Simulation summary

1. N_O defect in a-In-Zn-O (In/Zn = 1/5), mean value over the sites: HSE06 hybrid DFT (remark: a learned potential made the glass; not checked against measurements, and a related check on crystals missed; a single hole may be bound too weakly) transition level below conduction band (+1/0) 0.41 eV, transition level below conduction band (0/-1) 0.71 eV, transition level above valence band (+1/0) 1.64 eV, transition level above valence band (0/-1) 1.35 eV
2. interstitial O₂ in amorphous In-Ga-O (In:Ga = 1:1), at a void-edge site hosting molecular O₂ (S = 1) at q = 0, one O coordinated to In at 2.44 Å and the other to no metal: r2SCAN meta-GGA (remark: a learned potential made the glass; not checked against measurements, and a related check on crystals missed; one site in one model) transition level below conduction band (0/-2) 0.62 eV, transition level below conduction band (0/-1) 0.81 eV, transition level below conduction band (-1/-2) 0.42 eV
3. oxygen interstitial defect in a-In-Ga-O, In/Ga = 3/1, at a site where it rests at charge 0 as a peroxide ion, with O bonded to Ga at 2.03 Å, Ga at 2.03 Å, In at 2.22 Å, and O bonded to In at 2.25 Å, In at 2.29 Å: HISS (remark: a learned potential made the glass; not checked against measurements, and a related check on crystals missed; a single hole may be bound too weakly; one site in one model) transition level below conduction band (0/-1) 0.58 eV, transition level below conduction band (-1/-2) 1.94 eV, transition level above valence band (0/-1) 2.71 eV, transition level above valence band (-1/-2) 1.35 eV
4. hydrogen interstitial defect in a-Ga-Zn-O, Ga/Zn = 1/2, mean value over the sites: HSE06 hybrid DFT (remark: a learned potential made the glass; not checked against measurements; the RPA puts such levels lower in energy) transition level below conduction band (+1/-1, counting only the hydride at -1) -0.44 eV
5. O-site vacancy in amorphous quaternary In–Ga–Zn–O, In:Ga:Zn = 1:4:1, number of atoms: 174, sample index: 5: r2SCAN meta-GGA (remark: a learned potential made the glass; not checked against measurements; the RPA puts such levels lower in energy) transition level below conduction band (+2/0, between each charge's most stable site) 0.05 eV
6. an O vacancy in amorphous InGaZnO4 of low density (5.53 g/cm³), mean over samples: HISS (remark: a learned potential made the glass; not checked against measurements) transition level below conduction band (+2/0, between each charge's most stable site) 0.26 eV
7. oxygen interstitial defect in a-In-Ga-O, In/Ga = 2/1, at a site where it rests at charge 0 as a peroxide ion, with O bonded to In at 2.18 Å, In at 2.23 Å, In at 2.26 Å, and O bonded to In at 2.17 Å, In at 2.43 Å, In at 2.56 Å: HSE06 hybrid DFT (remark: a learned potential made the glass; not checked against measurements, and a related check on crystals missed; the RPA puts such levels lower in energy; one site in one model) transition level below conduction band (0/-2) 0.77 eV
8. interstitial H in amorphous In-Zn oxide (In:Zn = 1:2), mean over samples: DD-PBE0 (remark: a learned potential made the glass; not checked against measurements) transition level below conduction band (+1/-1, between each charge's most stable site, counting only the hydride at -1) -0.79 eV
9. substitutional hydrogen on an oxygen site, H_O, in amorphous indium gallium zinc oxide (In:Ga:Zn = 1:3:2), mean value over the sites: DD-PBE0 (remark: a learned potential made the glass; not checked against measurements; some of its traps are shallow in r2SCAN, and may ionise in a larger cell) transition level below conduction band (+1/-1) 0.11 eV, transition level below conduction band (+1/-1, after any downhill hop at each charge) -0.02 eV
10. oxygen interstitial defect in a-Ga-Zn-O, Ga/Zn = 1/1, at a site where it rests at charge 0 as a peroxide ion, with O bonded to Ga at 1.94 Å, Zn at 2.05 Å, Zn at 2.06 Å, and O bonded to Zn at 1.95 Å, Zn at 2.33 Å, Zn at 2.41 Å: HISS (remark: a learned potential made the glass; not checked against measurements, and a related check on crystals missed; a single hole may be bound too weakly; one site in one model) transition level below conduction band (0/-1) 1.53 eV, transition level below conduction band (-1/-2) 2.01 eV, transition level above valence band (0/-1) 1.93 eV, transition level above valence band (-1/-2) 1.45 eV
11. hydrogen interstitial defect in a-In-Zn-O, In/Zn = 2/1, number of atoms: 168, sample index: 3: HISS (remark: a learned potential made the glass; not checked against measurements) transition level below conduction band (+1/-1, between each charge's most stable site, counting only the hydride at -1) -1.07 eV, transition level below conduction band (+1/-1, between each charge's most stable site) -0.56 eV
12. nitrogen substituting for oxygen in amorphous indium gallium zinc oxide (In:Ga:Zn = 2:2:1), oxygen position formerly bound to one gallium (1.79 Å) and two indium atoms (2.10, 2.12 Å): HISS (remark: a learned potential made the glass; not checked against measurements, and a related check on crystals missed; a single hole may be bound too weakly; one site in one model) transition level below conduction band (+1/0) 2.48 eV, transition level below conduction band (0/-1) 0.70 eV, transition level above valence band (+1/0) 1.17 eV, transition level above valence band (0/-1) 2.95 eV